crystal; symmetry; case; functional; remark; ionization potential (IP) [eV]
Pb4SnS3Se2; Imm2; (010) surface, 11.9 Å film; EV93; -; 3.83
BaBF5; Pmn21; (100) surface, 5.0 Å film; r2SCAN; -; 9.41
ordered PbSe₀.₇₅Te₀.₂₅ (100); #44; 12.4-Å-thick slab; r2SCAN; -; 4.53
In₂Al₃PAs₄ (010); #8; 8.2-Å-thick slab; HSE12; -; 5.90
B₄PAsSb₂ (112̄0); #160; 7.0-Å-thick slab; LDA; -; 5.27
bismuth indate (112̄0); #161; 8.8-Å-thick slab; r²SCAN+D3(BJ); -; 6.10
Rb2NiSb2; -; (100) film, about 7 Å thick (on the ordered crystal's own axes); HSE12; -; 3.13
In₃Ga₃SeTe₅; #8; free-standing 2D crystal, 1L; PBEsol+D3(BJ); doubtful; 5.14
Sb3AsS6; -; neutral S vacancy (site 5 of 6) in a sheet, 40-atom cell; r2SCAN; doubtful; 5.38
ScCuOS; P4/nmm; (100) surface, 10.8 Å film; HISS; doubtful: the cells may differ in a second way, such as a distortion that only some of them made, so their differences needn't come from the stated change; 5.00
magnesium carbodiimide (101̄0); #166; 4.7-Å-thick slab; LDA; -; 4.14
BaMoF₆; -; (112̄0) slab, film thickness ~11 Å, plane indexed on the ordered lattice; HSE06; -; 6.75
ordered Sn₀.₆Ge₀.₄Se₂; #12; free-standing 2D crystal, 1L; HSE06+D3(BJ); -; 6.34
MgCdZnSe3; P63mc; (10-10) surface, 7.2 Å film; GAM; -; 5.65
CdHgAsBr; #51; free-standing 2D crystal, 2L; HSE06+D3; -; 6.03
YSO (110); #64; 7.7-Å-thick slab; SCAN+rVV10; -; 4.72
BaV₂F₁₂; #1; free-standing 2D crystal, 2L; vdW-DF; -; 9.97
MgCd₃S₃Se (112̄0); #156; 8.3-Å-thick slab; r2SCAN; -; 6.32
NaICl₂ (112̄0); #194; 10.9-Å-thick slab; PBEsol; -; 5.77
BaSrZnP₂ (110); #36; 8.2-Å-thick slab; BLYP; -; 1.93
CaZn₂Sb₂ (101̄1); #164; 10.2-Å-thick slab; LDA; -; 4.20
SnPtS₃Se; #8; free-standing 2D crystal, 1L; LDA; doubtful; 6.32
antiferroelectric sodium cyanide (001); -; 19.4-Å-thick slab; PBEsol; -; 7.06
LiInSi₂O₆ (001); #15; 7.6-Å-thick slab; vdW-DF-C09; -; 6.02
AgMnBr₃ (010); #12; 12.2-Å-thick slab; HISS; -; 7.99
HgZn3S4; P3m1; (11-20) surface, 3.9 Å film; LDA; -; 6.13
MgPb₃S₂Se₂ (101̄0); #166; 5.9-Å-thick slab; MS1; -; 4.87
ordered Ge₀.₄Si₀.₆ (110); #15; film thickness: 9.3 Å, termination: H; PBEsol; -; 4.74
Sc₂InAl₂N₅ (010); #44; 8.8-Å-thick slab; HSE06; -; 4.67
RbIO3; Pmn21; (100) surface, 12.6 Å film; PBEsol; -; 6.03
MgSc₂MnO₆ (112̄0); #148; 7.9-Å-thick slab; r²SCAN+rVV10; -; 5.94
strontium chromate(VI); #88; (001)-oriented surface, 12.3-Å-thick slab; HSE06; -; 8.10